[r2SCAN meta-GGA] interstitial O in amorphous InGaZnO4 (cooled at 270 K/ps), at a site where it rests at charge 0 as a peroxide ion, with O bonded to Zn at 2.01 Å, Zn at 2.05 Å, In at 2.34 Å, and O bonded to Zn at 2.06 Å, Ga at 2.14 Å (remark: a learned potential made the glass; not checked against measurements, and a related check on crystals missed; the RPA puts such levels lower in energy; one site in one model; includes a lasting rearrangement of the glass): transition level below conduction band (0/-2) = 0.83 eV